Simulation summary

When monoclinic Re<sub>2</sub>W<sub>2</sub>SSe<sub>7</sub> [Pm, monoclinic] is calculated with r2SCAN+D3(BJ), the minimum first-shell coordination distance d<sub>min</sub> of S is 2.354 Å and the maximum first-shell S–neighbour separation r<sub>max</sub> is 2.399 Å. We ran GGA-PBEsol on Ag2CuSn [Pmm2] (+1.6% biaxial strain in the (001) plane) and found that its volume is 17 Å3/atom. We ran r²SCAN on TaRu [P4/mmm] (+2% biaxial strain in the (001) plane) and found that its computed bandgap energy is 0.0 eV. When rhombohedral Mn<sub>2</sub>SSe [R-3m, rhombohedral] is calculated with MACE-MPA-0 (machine-learned potential) (remark: not the ground state), the volume is 19 Å3/atom.